Calculations on TlBiS2 in P6_3/mmc, No. 194 with SevenNet-0 (machine-learned potential) yield a Voigt–Reuss–Hill shear modulus of 13.59 GPa, a VRH Young's modulus of 36.18 GPa, a single-crystal elastic constant C11 of 57.47 GPa, a single-crystal elastic constant C12 of 27.93 GPa, a single-crystal elastic constant C13 of 25.68 GPa and a single-crystal elastic constant C33 of 48.73 GPa. With PET-MAD-S 1.6 (machine-learned potential), we obtain for SiSn in Pmma, No. 51 (+1.5% biaxial strain in the (001) plane) a strain energy of 3.530 meV/atom and a direction-averaged in-plane stress σ_ip (positive for tension) of 1.373 GPa. Calculations on MnFeSe2 in P-3m1, No. 164 with optB88-vdW (remark: doubtful) yield a density of states N(E) averaged over approximately E_F ± 0.2 eV of 0.420 states/eV per atom and a spin polarization P close to the Fermi level of 23.71 %. With r2SCAN+rVV10, we obtain for Sn2PtS5Se in P3m1, No. 156 (+0.5% uniaxial strain along [0001]) a computed band gap E_g of 0.69 eV. With HSE, we obtain for NbVO4 in Cmmm (+2.25% uniaxial strain along [001]) a total magnetic moment per atom of 0.33 μ_B/atom. Calculations on In2PAs in P3m1, No. 156 with GFN1-xTB (tight binding) (remark: without LO-TO splitting) yield a maximum zone-center phonon frequency (no LO-TO splitting) of 328 1/cm. With PET-MAD-S 1.6 (machine-learned potential), we obtain for zinc-blende InP in F-43m (+2.4% biaxial strain in the (110) plane, other dimensions held) a strain energy of 13.69 meV/atom and a direction-averaged in-plane stress σ_ip (positive for tension) of 3.378 GPa. With GGA-PBEsol, we obtain for LaRu2Ge2 in I4/mmm, No. 139 (-2% biaxial strain in the (110) plane) a computed band gap E_g of 0.00 eV. Calculations on MgZnSe2 in R3m, No. 160 with GGA-PBE yield a conduction-band effective mass of 0.13 m_e. Calculations on Si3GeO8 in C2, No. 5 (+1.12% shear strain between [010] and [001]) with GGA-PBEsol yield a conduction-band effective mass of 0.59 m_e. With r²SCAN, we obtain for Cs2Sc2Co2O7 in C2/m, No. 12 a total magnetic moment per atom of 0.00 μ_B/atom. Calculations on YMn4Co3O12 in Im-3, No. 204 with r²SCAN yield a largest atomic spin magnetic moment of 3.400 μB. Calculations on Sr2MnGa3O8 in P2_1, No. 4 with PBE+U yield a formation energy per atom of -2.52 eV per atom. With r²SCAN, we obtain for Co4SiGe in P-6m2 a mean atomic volume of 10.8 A^3/atom. Calculations on Cu2O in R-3m, No. 166 (-1.2% uniaxial strain along [1-100]) with GGA-PBEsol yield a lowest zone-centre optic mode frequency (negative when imaginary) of 73.02 1/cm. With PET-OMAD-S+D3(BJ) (machine-learned potential), we obtain for Zn2Cd2SeTe3 in C2, No. 5 an incompressibility of 52 GPa.